Computed values

1. ZnPd2Zr3 (P4mm), point defect In_Pd (13-fold site), on 1 of 8 sublattice sites: hybrid DFT (HSE06) ΔE_sub 1.5 eV
2. MoSi2-type AlAu2, point defect Li_Al, on 1 of 9 sublattice sites: r²SCAN+rVV10 ΔE_sub -0.5 eV
3. dreyerite (bismuth orthovanadate), point defect Ag_Bi, on 1 of 8 sublattice sites: r²SCAN+SOC ΔE_sub 5.0 eV
4. Cu4Ca2Si3P (P4mm), point defect Se_P, on 1 of 4 sublattice sites: AM05 (remark: doubtful: it includes the strain energy of another functional's geometry) ΔE_sub 0.4 eV
5. trirutile V2WO6, point defect Sn_V, on 1 of 8 sublattice sites: hybrid DFT (HSE06) (remark: doubtful: it includes the strain energy of another functional's geometry) ΔE_sub 4.0 eV
6. AuCu5Sn4Bi2 (P3m1), Ag substituting for Bi (next to 6 Cu), 1 in 6: DFT-PBEsol ΔE_sub 0.4 eV
7. MnGa (R-3m), Hg substituting for Ga (site 2 of 3), 1 in 13: DFT-PBEsol (remark: doubtful) ΔE_sub 1.2 eV
8. In8P3As2Sb3 (Cm), S substituting for P (site 1 of 3), 1 in 9: DFT (LDA) (remark: doubtful: it includes the strain energy of another functional's geometry) ΔE_sub -0.5 eV